At the r²SCAN level, non-crystalline Ge–As–Se (20 at.% Ge, 26 at.% As and 54 at.% Se) (remark: a learned potential made the glass) shows a static dielectric constant of 10.0.
At the r²SCAN level, non-crystalline indium zinc tin oxide (In₀.₄₇Zn₀.₃₁Sn₀.₂₂O₁.₄₅₅) (remark: a learned potential made the glass) shows a static dielectric constant of 15.1.
According to r²SCAN, amorphous Al76La15Si9 oxynitride with 26% N (remark: a learned potential made the glass) has a static dielectric constant of 11.4.
According to r²SCAN, non-crystalline TaHfOx (Ta:Hf = 94:6) (remark: a learned potential made the glass) has a static dielectric constant of 20.2.
According to r²SCAN, non-crystalline Al-Si-O-N (cation ratio Al:Si = 55:45, N/(N+O) = 0.42) (remark: a learned potential made the glass) has a static dielectric constant of 8.12.
According to r²SCAN, non-crystalline ZrAlTaOx (Zr:Al:Ta = 47:29:24) (remark: a learned potential made the glass) has a static dielectric constant of 18.3.
At the r²SCAN level, non-crystalline SiMgPOx (Si:Mg:P = 68:26:6) (remark: a learned potential made the glass) shows a static dielectric constant of 5.36.
According to r²SCAN, amorphous Si82Ge10Ca8 oxide (remark: a learned potential made the glass) has a static dielectric constant of 4.75.
At the r²SCAN level, non-crystalline HfTaZrLaOx (Hf:Ta:Zr:La = 70:12:10:8) (remark: a learned potential made the glass) shows a static dielectric constant of 22.1.
At the r²SCAN level, non-crystalline BaHfSiNbOx (Ba:Hf:Si:Nb = 31:28:21:20) (remark: a learned potential made the glass) shows a static dielectric constant of 13.4.
According to r²SCAN, non-crystalline zinc indium tin oxide (Zn₀.₅In₀.₃₈Sn₀.₁₂O₁.₃₁) (remark: a learned potential made the glass) has a static dielectric constant of 15.3.
At the r²SCAN level, amorphous Sn59In27Ga14 oxide (remark: a learned potential made the glass) shows a static dielectric constant of 15.1.
According to r²SCAN, non-crystalline Ge–Te–Se (32 at.% Ge, 38 at.% Te and 30 at.% Se) (remark: a learned potential made the glass) has a static dielectric constant of 14.7.
According to r²SCAN, non-crystalline Sb–Te–Se (46 at.% Sb, 21 at.% Te and 33 at.% Se) (remark: a learned potential made the glass) has a static dielectric constant of 41.7.
At the r²SCAN level, non-crystalline Ge–Sb–Se–S (27 at.% Ge, 21 at.% Sb, 13 at.% Se and 39 at.% S) (remark: a learned potential made the glass) shows a static dielectric constant of 15.8.
According to r²SCAN, amorphous Zn49Ga38Sn13 oxide (remark: a learned potential made the glass) has a static dielectric constant of 13.4.
According to r²SCAN, amorphous Si93N7 at 2.264 g/cm³ (remark: a learned potential made the glass) has a static dielectric constant of 15.4.
At the r²SCAN level, amorphous Si73K27 oxide (remark: a learned potential made the glass) shows a static dielectric constant of 5.15.
At the r²SCAN level, non-crystalline Si-Al-O-N (cation ratio Si:Al = 70:30, N/(N+O) = 0.32) (remark: a learned potential made the glass) shows a static dielectric constant of 6.63.
At the r²SCAN level, non-crystalline TaTiHfOx (Ta:Ti:Hf = 64:31:5) (remark: a learned potential made the glass) shows a static dielectric constant of 20.7.
At the r²SCAN level, non-crystalline SnGaZnOx (Sn:Ga:Zn = 54:36:10) (remark: a learned potential made the glass) shows a static dielectric constant of 12.9.
According to r²SCAN, amorphous Zn54Si30Sn16 oxide (remark: a learned potential made the glass) has a static dielectric constant of 10.0.
According to r²SCAN, non-crystalline SiCaAlOx (Si:Ca:Al = 38:34:28) (remark: a learned potential made the glass) has a static dielectric constant of 8.48.
According to r²SCAN, amorphous Al37Hf35Zr28 oxynitride with 12% N (remark: a learned potential made the glass) has a static dielectric constant of 16.6.